HISS gives a (110)-oriented Ca5Au4Ge surface (P4/mmm) (5.0 Å thin film) (remark: doubtful) a workfunction of 2.68 eV. GGA-PBEsol predicts that the (101) surface of MgMo4Ir5 (P4/mmm) (11.0 Å film) has a workfunction of 4.40 eV. r²SCAN gives a (001)-oriented OsSbTe surface (P21/c) (9.2 Å thin film) (remark: doubtful) a workfunction of 4.74 eV. GGA-PBEsol predicts that a (010)-oriented Ag2GeSbS4 surface (Pmn21) (12.0 Å thin film) (remark: doubtful) has a workfunction of 4.93 eV. r²SCAN gives a (010)-oriented Lu3Ru2Ge3 surface (Cmcm) (10.5 Å thin film) a workfunction of 3.21 eV. GGA-PBEsol predicts that a (100)-oriented CsNaSb surface (I4/mmm) (5.5 Å thin film) has a workfunction of 1.81 eV. GGA-PBEsol predicts that a thin (10-11)-oriented layer of IrPd2Sn4 (with a thickness of about 11 Å, orientation given in the ordered crystal's own axes) has a workfunction of 4.32 eV. DFT-LDA predicts that a (0001) film of Sc4Ir2Si (about 15 Å thick (on the ordered crystal's own axes), with Hf for the outermost Sc) has a workfunction of 3.27 eV. HSE predicts that a (100)-oriented V5Si surface (Cmmm) (4.1 Å thin film) has a workfunction of 4.52 eV. r²SCAN+SOC gives a (101)-oriented Hf2PdCu2 surface (P4/mbm) (12.3 Å thin film) a workfunction of 3.75 eV. HISS gives the (010) surface of La3Co2Ge4 (C2/m) (4.2 Å film) a workfunction of 2.93 eV. GGA-PBEsol gives a (0001)-oriented hexagonal UPt3 surface (7.4 Å thin film) a workfunction of 4.47 eV. r²SCAN+rVV10 predicts that a (001)-oriented Ti2NiAs surface (P21/m) (13.1 Å thin film) has a workfunction of 3.41 eV. r²SCAN predicts that a (110)-oriented Mg2Y3Ag surface (P4/mmm) (5.2 Å thin film) has a workfunction of 3.61 eV. GGA-PBEsol predicts that a (101)-oriented TiBi2 surface (I4/mcm) (11.2 Å thin film) has a workfunction of 4.07 eV. optB88-vdW predicts that the (100) surface of CaPt2AlSi (P4/nmm) (4.1 Å film) (remark: doubtful) has a workfunction of 3.49 eV. r²SCAN predicts that a (010)-oriented Ti3C2N surface (Immm) (8.5 Å thin film) has a workfunction of 3.72 eV. GGA-PBEsol gives a (110)-oriented CoNi3Al3 surface (Imm2) (10.5 Å thin film) a workfunction of 4.66 eV. r²SCAN gives a thin (110)-oriented layer of Sr2Sn2Bi (thickness t ≈ 9 Å (ordered-cell indices), Ge substitution at the outermost Sn sites) a workfunction of 2.97 eV. OFR2 predicts that a (100)-oriented La5P4Sb surface (C2/m) (12.4 Å thin film) has a workfunction of 2.74 eV. HSE12s gives the (11-20) surface of Ni3Fe (R-3m) (6.2 Å film) (remark: doubtful: the run may have ended in a false, metastable or unconverged electronic or spin state) a workfunction of 3.86 eV. HSE06+D3(BJ) gives a 2D sheet of TaSn2S4Se2 (Cm) (1-layer) (remark: doubtful) a workfunction of 5.50 eV. GGA-PBEsol predicts that a (311)-oriented AuCu3-type Pu3Ga surface (4.0 Å thin film) (remark: not the ground state) has a workfunction of 3.11 eV. r²SCAN predicts that the (001) surface of BaPtAl2 (Cmcm) (3.7 Å film) has a workfunction of 3.26 eV.